When Fe2CoNi9 (space group P4/mmm) is calculated with MEAM (force field), the c44 is 113.8 GPa, the ν_VRH is 0.288, the polycrystalline P-wave velocity is 5.995 km/s, the v_t (polycrystal) is 3.271 km/s and the elastic-constant Debye temperature T_D is 486.2 K.